Q: What does PET-OMAD-S (machine-learned potential) give for a sheet of GeSe (+1.5% biaxial strain in its plane)?
A: The lowest optical phonon at the zone centre (negative if imaginary) is 73.23 cm⁻¹.

When GaP (F-43m) is measured, the bulk modulus is 89.8 GPa (adiabatic, ultrasonic).
Task: estimate the optB88-vdW result for rock-salt GaP.
Answer: bulk modulus 81 GPa

Q: What does LDA give for Mg5ZnO6 in C2/m?
A: The hole mass (harmonic mean over directions) is 1.661 m_e.

Task: estimate the LDA result for Co2PdSi6 in Immm.
Answer: volume 13.3 Å³/atom